Computed values

[HSE06 ΔSCF on r2SCAN+rVV10 geometries] Si(100)-(2×1) with every dimer capped by one OH and one H, the OH groups aligned on one side of the row, Cl atom (bonded to Si of the surface) of reacted SiHCl3 (split into Cl2H2OSi (with OH from the slab, with no bond to the surface) and Cl (on Si)), coverage 0.85 per nm² (remark: its lab check passed, but had no case like this; other products may be lower): Cl 2p3/2 XPS peak position on a binding-energy scale zeroed at the adsorbate-free surface's vacuum level and calibrated with one measured line = 203.57 eV
[r2SCAN ΔSCF on r2SCAN+rVV10 geometries] bare (111)-oriented copper surface, Cl atom (in Cl5Si2; bonded to Si; Cl-Si 2.12 Å; one of 3 alike) of reacted Si2Cl6 (split into Cl5Si2 (on Cu) and Cl (on Cu)), coverage 1.14 per nm² (remark: its lab check passed, but had no case like this; other products may be lower): Fermi-referenced Cl 2p3/2 XPS binding energy calibrated to a single measured peak = 198.92 eV